Calculations on CaNaSCl [R3m, #160] with optPBE-vdW yield a lowest Γ-point phonon frequency excluding acoustic modes (imaginary reported as negative) of 98.68 cm-1. With MACE-MPA-0 (machine-learned potential), we obtain for PtNiCuAl3 [P3m1] (+2.4% uniaxial strain along [1-100], other dimensions held) a strain energy of 5.213 meV atom⁻¹ and a longitudinal stress in uniaxial tension (+) or compression (−) of 5.022 GPa. With HSE, we obtain for delafossite LaCuO2 (+2.4% biaxial strain in the (0001) plane) an εzz (z normal to the (0001) plane) of -1.692 %. Calculations on the strontium iridium germanide SrIrGe2 [R-3m, #166] (+2.25% biaxial strain in the (0001) plane) with HSE yield a calculated bandgap energy of 0.00 eV.